Calculated properties

* VPdCuP2 in C2/m: r2SCAN+rVV10 density 6.71 g/cc, decomposition energy (negative if stable) 93 meV atom⁻¹, cohesive energy 4.60 eV atom⁻¹, total DOS at the Fermi energy 0.46 per eV per atom
* YbMnSiO5 in P-1: r2SCAN density 6.35 g/cc, decomposition energy (negative if stable) 9 meV atom⁻¹, cohesive energy 5.93 eV atom⁻¹
* KFePdF6 in I4/mmm: r2SCAN+U density 3.84 g/cc, decomposition energy (negative if stable) 22 meV atom⁻¹
* Zr9B10N4 in P-6m2: r2SCAN density 6.52 g/cc, decomposition energy (negative if stable) 9 meV atom⁻¹, cohesive energy 7.12 eV atom⁻¹, total DOS at the Fermi energy 0.17 per eV per atom
* LaF in P63/mmc: r2SCAN density 6.64 g/cc, cohesive energy 5.07 eV atom⁻¹, total DOS at the Fermi energy 0.339 per eV per atom
* HgSbSe in R-3m: r2SCAN+rVV10 density 7.03 g/cc, decomposition energy (negative if stable) 148 meV atom⁻¹, cohesive energy 2.10 eV atom⁻¹, total DOS at the Fermi energy 0.01 per eV per atom
* Sr2Sn2Te in R-3m: r2SCAN density 5.16 g/cc, decomposition energy (negative if stable) 16 meV atom⁻¹, cohesive energy 3.64 eV atom⁻¹, total DOS at the Fermi energy 0.01 per eV per atom
* LaSc2N3 in C2/m: r2SCAN density 5.55 g/cc, decomposition energy (negative if stable) 82 meV atom⁻¹, cohesive energy 6.27 eV atom⁻¹
* NiBBi in P-1: r2SCAN+rVV10 density 9.31 g/cc, decomposition energy (negative if stable) 92 meV atom⁻¹, cohesive energy 4.67 eV atom⁻¹, total DOS at the Fermi energy 0.38 per eV per atom
* Mo4Ir5Ge in P2_1: r2SCAN density 15.73 g/cc, decomposition energy (negative if stable) 50 meV atom⁻¹, cohesive energy 6.50 eV atom⁻¹, total DOS at the Fermi energy 0.58 per eV per atom
* Cu2TiO3(SeO3) in Pbcm: r2SCAN+rVV10 density 4.85 g/cc, decomposition energy (negative if stable) 51 meV atom⁻¹, cohesive energy 4.84 eV atom⁻¹
* Cd3SnP2S2 in P4/mmm: r2SCAN+rVV10 density 5.91 g/cc, decomposition energy (negative if stable) 213 meV atom⁻¹, cohesive energy 2.85 eV atom⁻¹, total DOS at the Fermi energy 0.31 per eV per atom
* TeSeO in P21: r2SCAN+rVV10 density 5.19 g/cc, decomposition energy (negative if stable) 44 meV atom⁻¹, cohesive energy 3.21 eV atom⁻¹
* Fe3Cu5 in C2/m: r2SCAN density 8.67 g/cc, decomposition energy (negative if stable) 22 meV atom⁻¹, cohesive energy 4.16 eV atom⁻¹, total DOS at the Fermi energy 0.43 per eV per atom
* Nb12Mn3Ru in Pm-3m: r2SCAN density 8.60 g/cc, decomposition energy (negative if stable) 71 meV atom⁻¹, cohesive energy 5.84 eV atom⁻¹, total DOS at the Fermi energy 0.81 per eV per atom
* ε-InSe in P-6m2: r2SCAN+rVV10 density 5.47 g/cc, decomposition energy (negative if stable) -42 meV atom⁻¹, cohesive energy 3.33 eV atom⁻¹; vs measured: InSe (rhombohedral, R3m): density 5.53 g/cm³
* Ti2Fe2Ir2GaGe in P-4m2: r2SCAN density 11.27 g/cc, decomposition energy (negative if stable) 74 meV atom⁻¹, cohesive energy 5.51 eV atom⁻¹, total DOS at the Fermi energy 0.33 per eV per atom
* Ta4N in P-42_1m: r2SCAN density 15.75 g/cc, decomposition energy (negative if stable) 23 meV atom⁻¹, cohesive energy 7.93 eV atom⁻¹, total DOS at the Fermi energy 0.35 per eV per atom
* CuAuO(SeO3) in P-1: r2SCAN+rVV10 density 6.85 g/cc, decomposition energy (negative if stable) 64 meV atom⁻¹, cohesive energy 3.72 eV atom⁻¹
* UReO6 in P2_1/m: r2SCAN+rVV10 density 7.16 g/cc, cohesive energy 6.36 eV atom⁻¹
* BiGeSbO6 in P312: r2SCAN density 7.23 g/cc, decomposition energy (negative if stable) 4 meV atom⁻¹, cohesive energy 4.47 eV atom⁻¹
* LaSc3O6 in Pc: r2SCAN density 4.90 g/cc, decomposition energy (negative if stable) 55 meV atom⁻¹, cohesive energy 7.10 eV atom⁻¹
* PdVSe4 in P-3m1: PBEsol density 6.63 g/cc, decomposition energy (negative if stable) 78 meV atom⁻¹, total DOS at the Fermi energy 0.51 per eV per atom
* Ca3Zr4As3 in P4/nbm: r2SCAN density 4.83 g/cc, decomposition energy (negative if stable) 149 meV atom⁻¹, cohesive energy 4.64 eV atom⁻¹, total DOS at the Fermi energy 0.56 per eV per atom
* Ni2MoS5 in Pm: r2SCAN+rVV10 density 4.10 g/cc, decomposition energy (negative if stable) 159 meV atom⁻¹, cohesive energy 4.42 eV atom⁻¹
* Al3NbO6 in P1: r2SCAN density 4.73 g/cc, decomposition energy (negative if stable) 95 meV atom⁻¹, cohesive energy 6.46 eV atom⁻¹
* CuMgNiCoSe4 in P6_3/mmc: r2SCAN+rVV10 density 5.72 g/cc, decomposition energy (negative if stable) 93 meV atom⁻¹, cohesive energy 3.86 eV atom⁻¹, total DOS at the Fermi energy 0.33 per eV per atom
* SrSc2SiO6 in P-1: r2SCAN density 3.79 g/cc, cohesive energy 6.65 eV atom⁻¹
* TiGeO2 in Cmmm: r2SCAN+U density 4.59 g/cc, decomposition energy (negative if stable) 197 meV atom⁻¹, total DOS at the Fermi energy 0.21 per eV per atom
* ThFe2GeC in Cmcm: r2SCAN density 9.21 g/cc, decomposition energy (negative if stable) -9 meV atom⁻¹, cohesive energy 5.73 eV atom⁻¹, total DOS at the Fermi energy 0.11 per eV per atom
* CoMoOF5 in P1: r2SCAN+U+rVV10 density 4.36 g/cc, decomposition energy (negative if stable) -23 meV atom⁻¹
* Ta2NbO8 in P-1: r2SCAN density 7.20 g/cc, decomposition energy (negative if stable) 97 meV atom⁻¹, cohesive energy 6.89 eV atom⁻¹